We ran r²SCAN+rVV10 on triclinic C$_{14}$H$_{18}$N$_2$O$_3$S in No. 2 and found that its density-of-states mass of conduction electrons is 9.5 m0, its effective DOS N$_c$ (T = 300 K) is 7.3e+20 per cm³, its splitting between the lowest and second-lowest conduction bands is 0.00 eV, its m$_h$* is 26 m0, its hole DOS effective mass is 14 m0 and its valence band effective density of states N$_v$ at 300 K is 1.3e+21 per cm³.

When tetragonal YZrGe (yttrium zirconium germanide) in No. 129 is calculated with r²SCAN, the CIE 1976 lightness is 75, the redness (a*) is -3, the b* is -1 and the chroma C* is 4.